Calculations on S on O's site next to interstitial Na in α-quartz SiO2 (P3221) (charge -1, atom: Si with 3 O at 1.63 to 1.69 Å and 1 Si at 2.44 Å, part of the defect) with r2SCAN yield a ground-state Bader charge of Si of 1.95 e and a change in Si Bader charge relative to the perfect crystal of -1.31 e. Calculations on the nucleophilic cleavage by F⁻ of the Si–N bond in the Si(NHSiH3)2(NH2)-NHSiH3 cluster model of Si3N4 in aqueous media (extra explicit waters: 3, etchant: 1 M, mechanism: associative) with r²SCAN-D4/SMD//B3LYP-D4 (remark: this method missed its lab check) yield a ΔGRC relative to isolated reactants (T = 25 °C) of 15.1 kJ mol⁻¹, a Gibbs free energy change at 25 °C from the separated reactants to transition state 1 (Si-F bond-forming step) of 46.8 kJ mol⁻¹, a Gibbs free energy at 25 °C of adduct intermediate Int1 referenced to the infinitely separated reactants of 32.3 kJ mol⁻¹, a Gibbs free energy of the second transition state (H transfer) relative to the separated reactants at 25 °C of 53.7 kJ mol⁻¹, a ΔG(separated reactants → adduct Int2) at 25 °C of 56.8 kJ mol⁻¹ and a Gibbs energy ΔG of the Si–N bond-breaking transition state TS3 at 25 °C referenced to infinitely separated reactants of 69.8 kJ mol⁻¹. With r²SCAN+rVV10, we obtain for the reaction OH* + CF3COOH → O2CCF3* + H2O (surface group's replacement) on hydroxylated monoclinic HfO2(-111) surface with terminal and bridging OH densities of 2.3 and 2.3 nm⁻², respectively (1.31 nm² slab cell) (remark: not checked against measurements; a more strongly bound state lies off this path) an adsorption energy prior to reaction, negative for binding of -0.97 eV. Calculations on NbSiAs (P4/nmm) (r2SCAN structure) with r²SCAN with spin–orbit coupling + Boltzmann transport with a constant mean free path (remark: the same calculation in r2SCAN missed its lab check; the mean Hall coefficient's sign depends on the scattering that is assumed) yield an ordinary low-field Hall coefficient RH for B ∥ a at 295 K (negative for electrons) of -2.46 ×10⁻¹⁰ m³/C, a weak-field ordinary Hall constant at 295 K for a c-axis field (positive if hole-like) of 14.1 ×10⁻¹⁰ m³/C and a direction-averaged ordinary low-field Hall coefficient RH at 295 K (negative for electrons) of 3.06 ×10⁻¹⁰ m³/C. Calculations on one Pd atom on free-standing pristine monolayer 1H-WSe2, at 6% biaxial tension with r²SCAN+rVV10 (remark: this method missed its lab check) yield a binding energy at the global-minimum site with respect to the free atom, positive if bound of 2.67 eV, a saddle-point energy for passing through, measured from the free-atom limit of -1.21 eV, a lowest-energy-site energy with respect to bulk palladium of 1.77 eV and an energy relative to bulk Pd at the transition state for passing through of 3.23 eV. Calculations on an O atom (neighbours Ga at 1.84 Å (which has 4 O), Zn at 1.89 Å (4 O), In at 2.20 Å (5 O)) in low-density a-InGaZnO4 (ρ = 5.24 g/cm³) (quenched sample no. 4, free of defects, convolved with a 1 eV broadening function, energies calibrated on the observed peak of ZnO) with r²SCAN with half a core hole (remark: such values missed their lab check; a learned potential made the glass) yield an O K-edge onset energy (σ = 0.25 Mb) of 531.78 eV, a spectral centroid Ec of the oxygen K-edge absorption in the range 528 to 548 eV of 538.70 eV, an O K-edge XAS peak position (1st of 3 peaks) of 534.8 eV, an E_peak (O K-edge XAS, 2nd of 3 peaks) of 537.5 eV and an O K-edge absorption peak energy (3rd of 3 peaks) of 540.7 eV. Calculations on a substitutional Sb impurity at the Zr site (SbZr) in HfZrO4 (Cmmm) with DD-RSH-CAM yield a d_min(Sb–O), q = +1 of 1.98 Å, a Sb displacement from the ideal lattice site, charge state +1 of 0.01 Å, a d_min(Sb–O), q = -1 of 2.22 Å and a Sb displacement from the ideal lattice site, charge state -1 of 0.00 Å. Calculations on the gas-phase ion-pair dissociation e⁻ + CFBrI2 → CFBrI⁺ + I⁻ + e⁻ with PBE0-D3(BJ)//ωB97X-D3(BJ) (remark: not checked against measurements) yield a thermochemical reaction threshold ΔE(0 K) of 6.64 eV. Calculations on Co(cyclo[CCHCHCHCH]) adsorbed on Co/Si-terminated CoSi(100) precovered with 13.7 Si per nm² (simulation cell of 1.17 nm² in the surface plane) with RPBE//rev-vdW-DF2 (remark: the same calculation in rev-vdW-DF2 missed its lab check on clean surfaces; the surface itself rearranges) yield a formation energy with Co(s), CH4(g) and H2(g) as reference states of 6.07 eV and a shift in adsorption energy vs. the clean surface (positive if weaker) of -0.52 eV. With B2GP-PLYP-D3(BJ)//ωB97X-D3(BJ), we obtain for the gas-phase dissociative electron attachment e⁻ + SiF3Br → SiF3 + Br⁻ (remark: not checked against measurements) a thermochemical reaction threshold ΔE(0 K) of 0.94 eV. Calculations on an In atom (bonded to 5 O; 3.01 Å from the defect) at interstitial H (charge +1; as a hydroxyl; nearest metals Zn at 2.5 Å, In at 2.6 Å, Ga at 2.6 Å, In at 2.7 Å and In at 3.0 Å) in amorphous In-Ga-Zn oxide (In:Ga:Zn = 4:1:1) with r2SCAN (remark: not checked against measurements; a learned potential made the glass; without the cell's charged background, about 0.2 eV higher per unit of positive charge; with the core hole its sign may differ) yield an initial-state In 1s core-level shift (CLS) from the mean In binding energy in the defect-free film of -0.02 eV and a ΔEB(In 1s, initial state) with respect to the same site in the defect-free cell of 0.03 eV. Calculations on a free-standing [110] NW (diameter 1.24 nm) of Ir (Fm-3m) (23 atoms/cell, 300 K, I ∥ wire axis, site-projected within atomic spheres) with r2SCAN (remark: magnetic here, unlike the bulk, perhaps spuriously; functionals differ widely on its moments; its moments gain little, and may vanish with more k-points; a lower magnetic state may have been missed) yield a ballistic conductance projected onto the under-coordinated atoms, normalised to the total of 66.0 %.